Simulation summary

Crystal & System & Method & Remark & Ru 3d5/2 BE (vs. E$_F$, one-point calibration to experiment) [eV] & Ru 3d5/2 relative binding energy (substrate line set to zero) [eV] \\
\hline
(0001) face of ruthenium with 25% of its hcp hollows filled by oxygen in a 2×2 superstructure & surface Ru atom (bonded to 9 Ru, and to F of the adsorbate; 1.2 Å below the adsorbate-free surface's top heavy atom) beside intact adsorbed HF, coverage = 0.99/nm2 & RPBE ΔSCF on r2SCAN+rVV10 geometries & its lab check passed, but had no case like this & 279.61 & -0.38 \\